formula, case, functional, remark, ⁷¹Ga C_Q magnitude averaged over all sites [MHz], average absolute ⁷¹Ga NQCC (C_Q) across the 23 sites bonded to 4 O atoms [MHz]
amorphous InGaZnO4 of low density (5.24 g/cm³), "24 Ga atoms, defect-free, quenched sample 8", LAK on r²SCAN geometries, such values missed their lab check; a learned potential made the glass, 13.9, 14.1